With r²SCAN+U, we obtain for CaAgNiReO₆ [P2₁] a largest atomic magnetic moment of 1.70 Bohr magnetons, a spontaneous magnetization of 0.00 T and a min(E_non-FM) − EFM of -13 meV per magnetic atom.

With r²SCANh, we obtain for AuGaS₂ [Ibam] a magnetic moment per atom of 0.00 μB per atom.

Calculations on MgCo₆Ge₂Si₄ [P6/mmm] with DFT-PBEsol yield a ΔHf of -0.49 eV per atom.

Calculations on Cu₂Hg₃Ga₂S₂Cl₆ [P1̄] with HSEsol yield an average volume per atom of 28.9 Å^3/atom.

Calculations on SrCa3O4 [Pm-3m] with DFT-r2SCAN yield a mass density of 3.83 g/cm3, a decomposition energy (negative if stable) of 45 meV/atom and an atomisation energy per atom of 5.54 eV per atom.

With DFT-r2SCAN, we obtain for Ti₂WSi₆ [C222] a magnetic moment per atom of 0.00 μB per atom.

Calculations on LiPbAt₃ [P3m1] with r²SCAN+rVV10 yield a mass density of 6.80 g/cm3 and a decomposition energy (negative if stable) of 39 meV/atom.

Calculations on Ni₂FeS₃ [Pnma] with DFT-r2SCAN yield a largest atomic magnetic moment of 3.18 Bohr magnetons, a spontaneous magnetization of 0.00 T, a magnitude of the spin polarization at the Fermi level of 0.00 % and a min(E_non-FM) − EFM of -72 meV per magnetic atom.

Calculations on IrBeB [Pnma] with DFT-HSE06 yield a calculated energy band gap of 0.00 eV.

Calculations on YNi₄B [P6/mmm] (spin-orbit: if heavy) with DFT-r2SCAN yield a r2SCAN electron-phonon resistivity at 300 K in the lowest-resistivity direction, including any SOC correction of 10.33 micro-ohm cm, a resistivity anisotropy ρ_max/ρ_min (r2SCAN, with any spin-orbit correction) of 2.86, a phonon contribution to the resistivity at 77 K from Ziman's formula with the r2SCAN functional and any spin-orbit coupling (SOC) correction of 2.62 micro-ohm cm, a temperature coefficient of the phonon-limited resistivity at 300 K (r2SCAN, with any spin-orbit correction) of 0.379 % per K, a r2SCAN Drude scattering time τ of electrons at 300 K, including any SOC correction of 20.4 fs and a Drude plasma energy at the r2SCAN level, with any correction for the spin-orbit interaction of 3.63 eV.

With AMSET without the carriers' screening of phonons (r²SCAN's bands fitted to HSE06's, with spin-orbit coupling), we obtain for Ag₂ZnGeTe₄ [I4̄] (temperature: 300, bands: hse06, carriers: electrons, doping: 19) an AMSET-calculated electron mobility μe at 300 K of 361 cm²/(V s), an electron mobility μe at 300 K along the second-highest-mobility axis (AMSET) of 364 cm²/(V s), a polar optical phonon (POP) fraction of intrinsic electron scattering at 300 K of 83 %, an electron POP scattering rate at 300 K (undoped crystal) of 14.2 per ps, an AMSET-calculated mobility at 300 K for an electron concentration of 10¹⁹ cm⁻³ of 199 cm²/(V s) and an electrical conductivity at an electron concentration of 10¹⁹ cm⁻³ and 300 K (AMSET) of 319 S/cm.

With phonons alone in r²SCAN, at 300 K, we obtain for CaYH₄ [P4/mmm] (spin-orbit: if heavy) a ρph(300 K) from r2SCAN with any SOC correction of 28.50 micro-ohm cm and a conduction-electron mean free path at 300 K calculated with r2SCAN plus any correction for spin-orbit interaction of 6.8 nm.